[r2SCAN+U] monoclinic CoTi₂O₁₀P₂ (P2₁/c, no. 14), (101̄) surface plane, top layer O, then O, O, half a layer of P, O, O and Ti: m_loc of the uppermost Co sites = 2.46 μ_B
[r2SCAN meta-GGA] rhombohedral AlPd₃Ca₂ (R3̄m, no. 166), (0001) surface plane, top layer Al, then Ca and, on the other side, top layer Ca, then 3 Pd: averaged surface energy E_surf = 1.22 J m-2, average of the principal surface stresses (mean of both faces, tension positive) = 1.9 N/m
[r2SCAN+rVV10] AlAs₀.₃₆₄Sb₀.₆₃₆ (F4̄3m, no. 216), disordered solid solution: cell volume per atom = 26.7 Å^3/atom
[r2SCAN meta-GGA] BiInO3 (Pnma), (010) surface, ending in half a plane of BiO over O: outward relaxation of surface Bi atoms relative to the slab center = 0.12 Å, outward relaxation of surface O atoms relative to the slab center = -0.17 Å
[r2SCAN with HSE06 band edges] tetragonal CuSrTeF (P4/nmm, no. 129), H interstitial defect (Hᵢ), growth conditions giving the lowest defect formation energy: defect formation energy with EF halfway between the VBM and CBM = 1.72 eV
[r2SCAN meta-GGA] orthorhombic Au₅Rb₇O₂ (Immm, no. 71), (101) surface plane, top layer Au, then 2 Rb, from the bulk band edges: EA = 2.41 eV
[r2SCAN with HSE06 band edges] tetragonal Cd₅OS₄ (I4̄m2, no. 119), native O interstitial (Oᵢ): number of unpaired electrons (q = +1) = 1, number of unpaired electrons (q = 0) = 0.00, number of unpaired electrons (q = -1) = 1
[r2SCAN with HSE06 band edges] ferroelectric LiNbO3 (R3c), Cl on O's site (remark: further charges may be stable): number of unpaired electrons (q = +1) = 0.00, number of unpaired electrons (q = 0) = 1